Crystal & Space group & Theory & Remark & N(EF) [states/eV per atom] \\
\hline
Cs2AuSbI6 & P4/mmm & DFT (PBEsol) & doubtful & 0.214 \\